compound, theory, result
cubic Nb(110)/rhombohedral Bi₂Te₂S(0001) junction, r2SCAN+rVV10, shortest film–substrate distance 2.71 Å; interfacial dipole energy 0.171 eV
hexagonal Co(0001)/rhombohedral CuCrO₂(11̄02) junction, r2SCAN+rVV10, shortest film–substrate distance 1.98 Å; interfacial dipole energy 0.780 eV
Pmmn TaNi3(010) on F-43m ZrCoBi(110), r2SCAN+rVV10, shortest film–substrate distance 2.26 Å; interfacial dipole energy 0.973 eV
Pm-3m ScPt3(100) on Ia-3d Y3Al5O12(100), r2SCAN+rVV10, shortest film–substrate distance 2.07 Å; interfacial dipole energy 1.14 eV
P63/mcm Ti5Si3(0001) on P42/nmc HfO2(101), r2SCAN+rVV10, shortest film–substrate distance 2.05 Å; interfacial dipole energy -0.692 eV
cubic NdCd(110)/cubic Cu₃VS₄(110) junction, r2SCAN+rVV10, shortest film–substrate distance 2.63 Å; interfacial dipole energy -1.53 eV
cubic Rh(100)/tetragonal SrMoO₄(001) junction, r2SCAN+rVV10, shortest film–substrate distance 2.03 Å; interfacial dipole energy 0.899 eV
P63/mmc Nb4AlC3(0001) on P4mm PbTiO3(100), r2SCAN+rVV10, shortest film–substrate distance 2.09 Å; interfacial dipole energy 1.02 eV
Fm-3m Ag(111) on Pnma SrTa2O6(100), r2SCAN+rVV10, shortest film–substrate distance 2.41 Å; interfacial dipole energy 1.11 eV
cubic HfN(100)/cubic BeTe(110) junction, r2SCAN+rVV10, shortest film–substrate distance 2.74 Å; interfacial dipole energy -1.77 eV
cubic Nb₃Au(110)/orthorhombic Ca₂Al₂O₅(010) junction, r2SCAN+rVV10, shortest film–substrate distance 2.10 Å; interfacial dipole energy 1.14 eV
monoclinic Nb₂Se₃(101̄)/cubic NaF(100) junction, r2SCAN+rVV10, shortest film–substrate distance 2.23 Å; interfacial dipole energy 1.11 eV
cubic LaPb₃(110)/orthorhombic BaZnF₄(010) junction, r2SCAN+rVV10, shortest film–substrate distance 2.50 Å; interfacial dipole energy 1.00 eV
cubic SrTl(110)/orthorhombic BaTiO₃(010) junction, r2SCAN+rVV10, shortest film–substrate distance 2.47 Å; interfacial dipole energy -0.462 eV
cubic Ag(100)/cubic Ba₂MgWO₆(100) junction, r2SCAN+rVV10, shortest film–substrate distance 2.48 Å; interfacial dipole energy 0.716 eV
tetragonal CrO₂(100)/trigonal Hf₂N₂S(011̄1) junction, r2SCAN+rVV10, shortest film–substrate distance 1.68 Å; interfacial dipole energy 0.996 eV
P41212 Ti5Si4(100) on R-3m NaTmS2(0001), r2SCAN+rVV10, shortest film–substrate distance 2.62 Å; interfacial dipole energy 2.79 eV
Im-3m Ta(110) on Fd-3m Ag2MoO4(110), r2SCAN+rVV10, shortest film–substrate distance 2.02 Å; interfacial dipole energy 0.101 eV
monoclinic MgWO₄(010)/SiO₂(100) [P4₁2₁2] junction, r2SCAN+rVV10, shortest film–substrate distance 1.69 Å
orthorhombic Ag₃Sn(100)/tetragonal BaTe₂(101) junction, r2SCAN+rVV10, shortest film–substrate distance 2.73 Å; interfacial dipole energy 0.505 eV
hexagonal Hf(0001)/cubic Be₂C(111) junction, r2SCAN+rVV10, shortest film–substrate distance 2.49 Å; interfacial dipole energy 1.38 eV
P4mm BaTiO3(100) on I4/mmm Sr2TiO4(001), r2SCAN+rVV10, shortest film–substrate distance 1.99 Å
cubic Cu(100)/tetragonal ZnGa₂Se₄(100) junction, r2SCAN+rVV10, shortest film–substrate distance 2.32 Å; interfacial dipole energy -1.01 eV
"cubic Ag(111)/orthorhombic GeAsSe(001) junction, coincidence cell 2", r2SCAN+rVV10, shortest film–substrate distance 2.70 Å; interfacial dipole energy 0.246 eV
hexagonal ZrB₂(0001)/cubic InP(111)B junction, r2SCAN+rVV10, shortest film–substrate distance 2.55 Å; interfacial dipole energy -0.552 eV
"tetragonal HfSiS(001)/cubic Cs₂TeCl₆(100) junction, coincidence cell 2", r2SCAN+rVV10, shortest film–substrate distance 3.20 Å; interfacial dipole energy 0.310 eV
P63/mcm Zr5Ge3(10-10) on F-43m YPtSb(110), r2SCAN+rVV10, shortest film–substrate distance 2.71 Å; interfacial dipole energy -0.199 eV
cubic Pt(111)/rhombohedral RbDyS₂(101̄4) junction, r2SCAN+rVV10, shortest film–substrate distance 2.35 Å; interfacial dipole energy 2.45 eV
tetragonal NaMgAs(001)/cubic ZnGa₂O₄(100) junction, r2SCAN+rVV10, shortest film–substrate distance 2.31 Å; interfacial dipole energy -2.35 eV
tetragonal ZrSiSe(001)/orthorhombic RuAl₂(101) junction, r2SCAN+rVV10, shortest film–substrate distance 2.55 Å; interfacial dipole energy 0.393 eV
cubic Ni₃Ge(110)/orthorhombic Sr₃GeO(100) junction, r2SCAN+rVV10, shortest film–substrate distance 2.24 Å; interfacial dipole energy 2.11 eV
orthorhombic TiSi(001)/monoclinic Lu₂SiO₅(201̄) junction, r2SCAN+rVV10, shortest film–substrate distance 1.85 Å; interfacial dipole energy 0.889 eV